Simulation summary

We ran GGA-PBEsol on Y4AgHg3 (I4/mmm) and found that its modulus of rigidity is 29 GPa and its modulus of elasticity is 78 GPa.
We ran GGA-PBEsol on Sc6SbSe5 (C2/m) (wavelength: 633, thickness: 10) and found that its smallest principal value of ħω_p is 3.48 eV, its principal plasma energy ratio ħω_p,mid/ħω_p,max is 0.97, its reflectance (633 nm) is 29 %, its plasmonic figure of merit −ε′/ε″ at 633 nm is 0.00, its CIELAB L* is 62 and its a* (+ red, − green) is 0.00.
We ran optB86b-vdW on CaAg₂C₂O₆ (P1̄) and found that its total magnetic moment per atom is 0.00 μB per atom.
We ran r²SCAN on CrLaOSe₂ (Pnma) and found that its modulus of rigidity is 45 GPa and its modulus of elasticity is 114 GPa.